Calculated properties

crystal & symmetry & case & method & remark & result \\
\hline
Sc2InY3Al6N12 & P31m & - & AM05 & - & hole effective mass m_h* harmonically averaged over directions 1.094 m0 \\
TiNbSi4 & F222 & - & DFT (PBEsol) & - & cell volume per atom 14 Å³/atom \\
Ge3Si4 & Imm2 & B-on-Si substitution (B_Si) (site 6 of 8), 1 out of 16 & DFT (PBEsol) & - & lattice parameter along the a axis 3.876 Å; unit-cell parameter b 3.875 Å; length of lattice vector c 38.34 Å; mean distance between the dopant and its 4 nearest neighbours 2.082 Å; relative change in volume per atom -3.219 % \\
ScGe2SbS5 & P3m1 & 2D sheet, 1 monolayer & DFT-LDA & doubtful & E_vac − E_CBM 5.7 eV \\
TiNbC2 & R-3m & - & DFT (PBEsol) & - & cell volume per atom 10 Å³/atom \\
InGaS3 & R3c & (11-20) facet, 12.7 Å thick film & HSE06@PBE & doubtful: the cells may differ in a second way, such as a distortion that only some of them made, so their differences needn't come from the stated change & ionisation energy 7.3 eV \\
Mg2BeCd2Te5 & Cm & Sb substituting for Te (site 3 of 5), 1 in 15 & DFT (PBE) & - & ΔE_sub 2.0 eV \\
ordered GeS0.5Se0.5 & - & 2D sheet & DFT (PBEsol) & - & ionisation energy 4.4 eV \\
Si3N4 (silicon nitride) & - & slab cut parallel to the (0001) plane, t ≈ 7 Å, outermost N atoms replaced with P & DFT (PBEsol) & - & calculated minimum vertical band gap 1.628 eV \\
MnBi2Se2Te2 & R3m & 2D sheet, 2 layers thick & PBE+D3(BJ) & doubtful & E_vac − E_CBM 5.0 eV \\
BiSbI6 & R3 & - & revPBE+D3 & doubtful & electron band mass 0.53 m0 \\
η-TiNi3 & P63/mmc & (0001) surface, 6.2 Å film & DFT (PBE) & - & average distance from each atom to its closest neighbor 2.502 Å; film thickness (nucleus to nucleus) 4.096 Å; shortest interatomic distance d_min 2.492 Å \\